Crystal; Case; Theory; Si-As WBO (bond to leaving group); IAO atomic charge at the Si centre [e]; Leaving As atom charge (IAO) [e]
third transition state in the aqueous cleavage of the Si-As bond of SiH2(OH)-AsH2 (a cluster model of arsenic-doped silicon) by HF with H3O⁺; "3 further explicit waters, etchant at 1 mol/L, its parts already together, associative path; at this point: H transfer"; ωB97M-V/SMD//B3LYP-D4; 0.71; 1.16; 0.41